(100) ScF3 at the fivefold site, reaction Sc* + 3 F* + 3 Hacac(g) → Sc vacancy + Sc(acac)3(g) + 3 HF(g) at a top Sc atom (originally bonded to 5 F), 1.62 nm² cell by HSE06-D3(BJ)//r2SCAN+rVV10 (remark: r2SCAN+rVV10 missed its lab check on which materials etch; the vacancy's form may be peculiar to r2SCAN+rVV10) -> overall reaction energy per atom removed 4.50 eV
bilayer of α-In2Se3 (fourfold side down) on α-In2Se3 (fourfold side up) in AcBbA BaAcB stacking, sites lettered from the bottom, anions in capitals by DFT-LDA (remark: not checked against measurements) -> interlayer spacing between the facing atomic planes 2.956 Å, interlayer shear mode of rigid layers 11.6 cm-1, interlayer breathing mode of rigid layers 23.2 cm-1
hydroxylated β-Ga2O3(010), with 5.8 terminal OH and 5.8 bridging OH per nm², reaction O-H* + InMe2(dmp) → O-InMe(dmp)* + CH4 (first ligand exchange; dmp = 3-dimethylaminopropyl), 1.37 nm² cell by r2SCAN+rVV10 -> Bader charge of the reacting H atom at the transition state 0.53 e, Bader charge of the reacting In atom at the transition state 1.39 e, Bader charge of the reacting C atom at the transition state -0.46 e
a-SiCN:H (21 at.% H, Si46N32C26H28), reaction Si-C + H2O → Si-OH + H-C of one molecule with one Si-C bond, at one 1.9 Å bond picked as typical, with the attacked Si bonded to 2 N and 2 C, and the leaving C to 2 H and 2 Si at angles of 107°, 110° and 112° to the bond by PBE0-D3(BJ) on r2SCAN+rVV10 geometries (remark: not checked against measurements; the glass is a bond-switching model; other bonds change too; this glass's gap and easiest reactions may be those of defects) -> energy of the molecule beside the bond before it reacts (relative to the free gas and the empty glass) 0.86 eV
GaN(0001), with three F for every four top Ga atoms, reaction Ga* + F* + SiCl4(g) → GaCl* + SiFCl3(g) at a top Ga atom (originally bonded to 3 N and 3 F), 1.40 nm² cell by rev-vdW-DF2//r2SCAN+rVV10 (remark: not checked against measurements; the polar slab has an unscreened field) -> reaction energy of the ligand's uptake -0.95 eV
amorphous SiO2 network, one Xe atom, at one cell's bottleneck, in a ring of 9 Si and 9 O atoms, centred 2.59 Å from the nearest atom of the undisturbed glass, closest contact Xe to O 2.93 Å by r2SCAN+rVV10 (remark: a learned potential made the glass) -> length of the hop over the barrier 8.8 Å, largest net move of an atom of the glass in the hop over the barrier 0.4 Å, barrier of that single hop from its shallower side (at coarser settings) 0.78 eV, barrier of that single hop from its deeper side (at coarser settings) 1.09 eV
InGaZnO4 (amorphous, low density, 5.53 g/cm³), In atom (bonded to 4 O; to 5 O without the defect; 2.06 Å from the defect) at an O vacancy (charge +2; the missing O was bonded to 1 In and 2 Ga; nearest metals In at 2.1 Å, Ga at 2.6 Å, Ga at 2.6 Å, In at 3.3 Å and Zn at 3.4 Å) by DFT (r2SCAN) (remark: not checked against measurements; a learned potential made the glass; without the cell's charged background, about 0.2 eV higher per unit of positive charge; with the core hole its sign may differ) -> initial-state In 1s binding-energy shift (relative to its element's mean in the defect-free film) 0.82 eV, initial-state In 1s binding-energy shift (relative to the same atom without the defect) 0.43 eV
isolated neutral Mo–Ru atom pair, lowest electronic state found, relative to the separate atoms by scalar-relativistic LDA (remark: not checked against measurements) -> interaction energy (0.7 Å apart) 889.2 eV, interaction energy (0.8 Å apart) 519.9 eV, interaction energy (0.9 Å apart) 301.0 eV, interaction energy (1 Å apart) 175.7 eV, interaction energy (1.1 Å apart) 102.7 eV, interaction energy (1.2 Å apart) 58.68 eV
ZnF2 bulk (P42/mnm), etch reaction ZnF2(s) + PMe3(g) → ZnF2(PMe3)(g) by rev-vdW-DF2//r2SCAN+rVV10 (remark: only r2SCAN+rVV10 has a lab check's verdict) -> overall reaction energy per atom removed 1.23 eV
cubic iridium (Ir) (Fm-3m, cubic), in biaxial tension in (111), equal strains in the plane, free along its normal by DFT (r2SCAN) (remark: past the first instability in r2SCAN) -> mean in-plane true stress (at 8% biaxial strain) 39.9 GPa, mean in-plane true stress (at 10% biaxial strain) 43.4 GPa, mean in-plane true stress (at 12% biaxial strain) 45.0 GPa, mean in-plane true stress (at 13% biaxial strain) 45.2 GPa, mean in-plane true stress (at 14% biaxial strain) 45.0 GPa, mean in-plane true stress (at 16% biaxial strain) 43.3 GPa
the gas-phase dissociative ionization e⁻ + Si(nBu)F2 → SiF2 + nBu⁺ (rearranged) + 2 e⁻ by CCSD(T)//ωB97X-D3(BJ) (remark: not checked against measurements) -> thermochemical threshold energy at 0 K 8.76 eV
Ni (Fm-3m), interstitial Cl, ferromagnetic, most stable site, Cl next to 6 Ni by RPBE -> Bader charge of Cl -0.64 e, Bader volume of Cl 11.9 Å³, magnetic moment of Cl 0.06 μB, change in total magnetic moment from the perfect crystal -2.4 μB
interstitial H in amorphous Ga-Zn oxide (Ga:Zn = 2:1), 168-atom sample no. 3 by HISS + transition-state theory with r2SCAN prefactors (remark: a learned potential made the glass; the activation energy is too high, to judge by measurements) -> log10 of the defect's diffusivity in cm²/s (at 100 °C, Fermi level at the conduction band minimum, with trapping at charge -1) -24.1, log10 of the defect's diffusivity in cm²/s (at 200 °C, Fermi level at the conduction band minimum, with trapping at charge -1) -19.3, log10 of the defect's diffusivity in cm²/s (at 300 °C, Fermi level at the conduction band minimum, with trapping at charge -1) -16.1, log10 of the defect's diffusivity in cm²/s (at 400 °C, Fermi level at the conduction band minimum, with trapping at charge -1) -13.8
wurtzite Al0.75Sc0.25N with Si on 2.08% of the cation sites and C on 2.08% of the anion sites, stress-free, one quasi-random Al35Sc12SiCN47 cell, single domain by DFT (PBEsol) (remark: not checked against measurements) -> piezoelectric constant e33 2.44 C/m², piezoelectric constant e31 -0.76 C/m², piezoelectric constant e15 -0.27 C/m², piezoelectric constant e31,f of a clamped film -2.17 C/m²
amorphous In-Ga-Zn-O (In:Ga:Zn = 1:2:1), Ga atom (bonded to 4 O at 1.80 to 1.90 Å), defect-free, quenched sample 4 by HSE06 on r2SCAN geometries (remark: such values missed their lab check; a learned potential made the glass; the sign means little, as η is near 1) -> quadrupole coupling C_Q of ⁷¹Ga -19.2 MHz
breaking of the Si-N bond by F⁻(aq) in silicon nitride modeled as the cluster Si(NH2)3-N(SiH3)2, 3 further explicit waters, etchant at 1 mol/L, associative path by LC-ωPBE-D3(BJ)/SMD//B3LYP-D4 (remark: this method missed its lab check) -> Gibbs energy of the reactant complex relative to the separated reactants (25 °C) 30.0 kJ/mol, Gibbs energy of the first transition state relative to the separated reactants (Si-F forms, 25 °C) 62.9 kJ/mol, Gibbs energy of the intermediate relative to the separated reactants (adduct, 25 °C) 56.9 kJ/mol, Gibbs energy of the second transition state relative to the separated reactants (Si-N breaks, 25 °C) 98.9 kJ/mol, Gibbs energy of the product complex relative to the separated reactants (25 °C) 23.8 kJ/mol